First-principles data

DFT-r2SCAN run on T′-La2PdO4 [I4/mmm], face: (1 0 1), rich: La finished: surface energy of the lowest termination of (101) at the La-rich limit = 0.60 J/m²